| Formula | Case | Theory | Remark | Result |
|---|---|---|---|---|
| InGaZnO₄ (amorphous, quench rate = 3 K/ps) | O atom (bonded to 3 In and 1 Ga; 3.98 Å from the defect) at an O vacancy (charge +2; the missing O was bonded to 3 In; nearest metals In at 1.9 Å, In at 2.3 Å, In at 2.3 Å, Ga at 3.0 Å and Ga at 3.5 Å) | LAK on r²SCAN geometries | such values missed their lab check; a learned potential made the glass; the sign means little, as η is near 1 | ¹⁷O QCC (C_Q) -1.82 MHz |
| a-InGaZnO (In:Ga:Zn = 1:3:2) | O atom (bonded to 2 In and 2 Ga; 3.96 Å from the defect) at an O vacancy (charge 0; the missing O was bonded to 2 Ga and 1 Zn; nearest metals Ga at 1.5 Å, Ga at 1.8 Å, Zn at 2.7 Å, Ga at 3.4 Å and Zn at 3.5 Å) | r²SCAN | such values missed their lab check; a learned potential made the glass | ¹⁷O QCC (C_Q) 2.46 MHz; asymmetry parameter of the nuclear quadrupole interaction 0.55 |